{"formula": "Ba2NbPbO6", "sg": "#123", "xc": "PBE", "volume [Å³ per atom]": 16.0}
{"formula": "CdHgZnTe3", "sg": "#8", "xc": "PBE", "volume [Å³ per atom]": 34.0}